crystal & system & theory & remark & ¹⁷O quadrupole coupling constant (C_Q) [MHz] & asymmetry ηQ of the quadrupole coupling tensor \\
\hline
a-InGaZnO₄ (low density, 4.75 g/cc) & O atom (bonded to 1 In, 1 Ga and 2 Zn at 1.91 to 2.34 Å), defect-free, quenched sample 6 & r²SCAN & such values missed their lab check; a learned potential made the glass & -2.23 & 0.74 \\